Q: What does r2SCAN+rVV10 give for tetragonal Sm2O2Te (I4/mmm, #139)?
A: The ρ is 7.55 g/cc and the energy relative to the most stable decomposition products is -172 meV atom⁻¹.

Q: What does r2SCAN+rVV10 give for trigonal Li3TlF6 (lithium thallium fluoride) (P31c, #159)?
A: The ρ is 5.27 g/cc, the energy relative to the most stable decomposition products is 58 meV atom⁻¹ and the atomisation energy per atom is 3.94 eV atom⁻¹.

Task: estimate the DFT-r2SCAN result for cubic intermetallic Li2PtIn (F-43m, #216).
Answer: ρ 8.49 g/cc, energy relative to the most stable decomposition products -48 meV atom⁻¹, atomisation energy per atom 3.44 eV atom⁻¹ and Fermi-level density of states 0.34 per eV per atom

Task: estimate the r2SCAN+rVV10 result for monoclinic Po5Te4I (C2/m, #12).
Answer: ρ 7.72 g/cc, energy relative to the most stable decomposition products 23 meV atom⁻¹, atomisation energy per atom 2.39 eV atom⁻¹ and Fermi-level density of states 0.28 per eV per atom

Task: estimate the DFT-r2SCAN result for cubic intermetallic Nb6PtPb (F4132, #210).
Answer: ρ 10.97 g/cc, energy relative to the most stable decomposition products 67 meV atom⁻¹, atomisation energy per atom 6.07 eV atom⁻¹ and Fermi-level density of states 1.08 per eV per atom

Task: estimate the DFT-r2SCAN result for orthorhombic Sr7Sn3O2 (strontium tin oxide) (Cmmm, #65).
Answer: ρ 4.88 g/cc, energy relative to the most stable decomposition products 99 meV atom⁻¹, atomisation energy per atom 3.78 eV atom⁻¹ and Fermi-level density of states 0.35 per eV per atom

Task: estimate the r2SCAN+rVV10 result for orthorhombic PaTe5 (protactinium telluride) (Cmcm, #63).
Answer: ρ 6.94 g/cc, energy relative to the most stable decomposition products 84 meV atom⁻¹, atomisation energy per atom 3.69 eV atom⁻¹ and Fermi-level density of states 0.49 per eV per atom

Task: estimate the DFT-r2SCAN result for monoclinic GaYLuSbO7 (C2/c, #15).
Answer: ρ 7.09 g/cc, energy relative to the most stable decomposition products -13 meV atom⁻¹ and atomisation energy per atom 5.89 eV atom⁻¹

Q: What does r2SCAN+rVV10 give for Ta18Pt2AlSb3 (P-3)?
A: The ρ is 15.81 g/cc, the energy relative to the most stable decomposition products is 63 meV atom⁻¹, the atomisation energy per atom is 7.50 eV atom⁻¹ and the Fermi-level density of states is 0.89 per eV per atom.

Task: estimate the DFT-r2SCAN result for orthorhombic Cu8GeTeS5 (Pmn21, #31).
Answer: ρ 5.73 g/cc, energy relative to the most stable decomposition products 90 meV atom⁻¹ and atomisation energy per atom 3.66 eV atom⁻¹

Q: What does rev-vdW-DF2 give for rhombohedral In2Ga2Te3 (indium gallium telluride) (R-3m, #166)?
A: The ρ is 6.32 g/cc, the energy relative to the most stable decomposition products is 51 meV atom⁻¹ and the Fermi-level density of states is 0.49 per eV per atom.

Task: estimate the r2SCAN+U result for rhombohedral KHf2V3O12 (potassium hafnium vanadium oxide) (R-3c, #167).
Answer: ρ 4.08 g/cc and energy relative to the most stable decomposition products -27 meV atom⁻¹

Q: What does DFT-r2SCAN give for LiWSbO6 (Pbcn)?
A: The ρ is 6.81 g/cc, the energy relative to the most stable decomposition products is 59 meV atom⁻¹ and the atomisation energy per atom is 5.21 eV atom⁻¹.

Task: estimate the r2SCAN+rVV10 result for monoclinic Hf2Ca2OF12 (Cm, #8).
Answer: ρ 3.72 g/cc, energy relative to the most stable decomposition products 222 meV atom⁻¹ and atomisation energy per atom 5.59 eV atom⁻¹

Q: What does DFT-r2SCAN give for Zn2InGaAs2S2 (Pm)?
A: The ρ is 4.88 g/cc, the energy relative to the most stable decomposition products is 63 meV atom⁻¹ and the atomisation energy per atom is 3.12 eV atom⁻¹.

Task: estimate the DFT-r2SCAN result for tetragonal NiGe2O6 (P42/mnm, #136).
Answer: ρ 6.05 g/cc, energy relative to the most stable decomposition products 50 meV atom⁻¹ and atomisation energy per atom 4.70 eV atom⁻¹

Q: What does DFT-r2SCAN give for tetragonal In3AuRh2Ti3Mg2 (I-4m2, #119)?
A: The ρ is 7.97 g/cc, the energy relative to the most stable decomposition products is 137 meV atom⁻¹ and the atomisation energy per atom is 3.95 eV atom⁻¹.

Task: estimate the r2SCAN+rVV10 result for trigonal RuI2 (ruthenium iodide) (P-3m1, #164).
Answer: ρ 6.92 g/cc, energy relative to the most stable decomposition products 52 meV atom⁻¹ and atomisation energy per atom 3.28 eV atom⁻¹

Task: estimate the r2SCAN+rVV10 result for trigonal MoW3B4Se11S (P-3m1, #164).
Answer: ρ 6.99 g/cc, energy relative to the most stable decomposition products 20 meV atom⁻¹ and atomisation energy per atom 4.95 eV atom⁻¹

Q: What does r2SCAN+rVV10 give for Li2IrF (P63/mmc)?
A: The ρ is 9.00 g/cc, the energy relative to the most stable decomposition products is 61 meV atom⁻¹, the atomisation energy per atom is 4.58 eV atom⁻¹ and the Fermi-level density of states is 0.31 per eV per atom.

Q: What does DFT-r2SCAN give for P2O5 (P4122)?
A: The ρ is 2.84 g/cc, the energy relative to the most stable decomposition products is 117 meV atom⁻¹ and the atomisation energy per atom is 4.97 eV atom⁻¹.
Measurements on P2O5 (amorphous, glass) find a density of 2.37 g/cm³ (298 K). Measurements on P2O5 (phase not stated) find a cohesive energy of 3385.8 kJ/mol (atomization enthalpy from thermochemical formation enthalpies).

Task: estimate the DFT-PBEsol result for Mo4N3H (P63/mmc).
Answer: ρ 9.16 g/cc, energy relative to the most stable decomposition products 122 meV atom⁻¹ and Fermi-level density of states 0.60 per eV per atom

Task: estimate the r2SCAN+U result for cubic Cr3Ni2RbCsO12 (P213, #198).
Answer: ρ 4.08 g/cc and energy relative to the most stable decomposition products -15 meV atom⁻¹

Q: What does r2SCAN+rVV10 give for monoclinic CdGe6Te7 (Cm, #8)?
A: The ρ is 6.29 g/cc and the atomisation energy per atom is 3.17 eV atom⁻¹.

Q: What does r2SCAN+U give for tetragonal ThTiO4 (thorium titanium oxide) (I41/amd, #141)?
A: The ρ is 6.37 g/cc and the energy relative to the most stable decomposition products is 45 meV atom⁻¹.

Task: estimate the DFT-r2SCAN result for hexagonal Mo3Tc2Si3 (molybdenum technetium silicide) (P63/mcm, #193).
Answer: ρ 8.45 g/cc, energy relative to the most stable decomposition products 72 meV atom⁻¹, atomisation energy per atom 5.78 eV atom⁻¹ and Fermi-level density of states 0.82 per eV per atom

Q: What does DFT-r2SCAN give for γ-LaB3O6?
A: The ρ is 4.96 g/cc, the energy relative to the most stable decomposition products is 2 meV atom⁻¹ and the atomisation energy per atom is 6.94 eV atom⁻¹.
Experiment gives LaB3O6 (C2/c) a density of 4.219 g/cm³ (single crystal, calculated from X-ray cell).

Task: estimate the r2SCAN+U result for triclinic FeMoO3 (iron molybdenum oxide) (P-1, #2).
Answer: ρ 5.85 g/cc and energy relative to the most stable decomposition products 71 meV atom⁻¹

Q: What does DFT-r2SCAN give for monoclinic Sr3WO6 (strontium tungsten oxide) (P21/c, #14)?
A: The ρ is 6.11 g/cc, the energy relative to the most stable decomposition products is 6 meV atom⁻¹ and the atomisation energy per atom is 6.03 eV atom⁻¹.

Q: What does DFT-r2SCAN give for rhombohedral Ti3B2C2 (R-3m, #166)?
A: The ρ is 4.74 g/cc, the atomisation energy per atom is 6.98 eV atom⁻¹ and the Fermi-level density of states is 0.129 per eV per atom.

Task: estimate the DFT-r2SCAN result for tetragonal Ru3V2O10 (ruthenium vanadium oxide) (P42/mnm, #136).
Answer: ρ 6.17 g/cc, energy relative to the most stable decomposition products 1 meV atom⁻¹, atomisation energy per atom 5.55 eV atom⁻¹ and Fermi-level density of states 0.27 per eV per atom

Q: What does DFT-r2SCAN give for Na2AgPS4 (I-4)?
A: The ρ is 2.93 g/cc, the energy relative to the most stable decomposition products is 15 meV atom⁻¹ and the atomisation energy per atom is 3.31 eV atom⁻¹.